Simulation summary

| compound | space group | system | method | remark | valence band maximum below the vacuum level [eV] |
|---|---|---|---|---|---|
| kyanite (Al2SiO5) | P-1 | (010) surface, ending in Al2O4 over AlSi2O4, from the bulk band edges | HSE06 | - | 8.29 |
| cubic Al4SbAs3 | P-43m, cubic | (210)-oriented surface, Al termination above SbAs, from the bulk band edges | HSE06 | - | 5.29 |
| orthorhombic CdZnSe2 | Pnma, orthorhombic | (015)-oriented surface, Zn termination above Se, from the bulk band edges | r²SCAN+rVV10 | - | 5.43 |
| tetragonal Ag2AlAsSe4 | I-4, tetragonal | (110)-oriented surface, AgAlSe2 termination above Se, from the bulk band edges | HSE06 | - | 5.53 |
| orthorhombic potassium vanadium trioxide | Pbcm, orthorhombic | (120)-oriented surface, O termination above O and O, from the bulk band edges | r²SCAN | - | 7.73 |
| DyPS4 | I41/acd | (213) surface, ending in S (out of PS) over 2 S, S, 2 S, 2 Dy, P (out of PS) and P3S3, from the bulk band edges | r²SCAN | 4f levels left out | 6.73 |
| Cu3PSe2S2 | Pmn21 | (100) surface, ending in half a plane of Cu over S, from the bulk band edges | HSE06 | - | 6.19 |
| orthorhombic ZnBeTe2 | Pmn21, orthorhombic | (010)-oriented surface, ZnTe termination above BeTe, from the bulk band edges | r²SCAN+rVV10 | - | 5.26 |
| natrotantite (Na2Ta4O11) | - | (10-14)-oriented surface, O termination above Na, from the bulk band edges | r²SCAN | - | 7.61 |
| cubic Mg4P6N12S | I-43m, cubic | (100)-oriented surface, a half layer of P termination above 2 Mg, from the bulk band edges | r²SCAN | - | 6.39 |
| orthorhombic zinc diselenite | Pbcn, orthorhombic | (010)-oriented surface, ZnO3 termination above 2 Se, from the bulk band edges | HSE06 | - | 7.86 |
| monoclinic TiGe2O6 | C2/c, monoclinic | (110)-oriented surface, O termination above O and Ti, from the bulk band edges | HSE06 | - | 8.80 |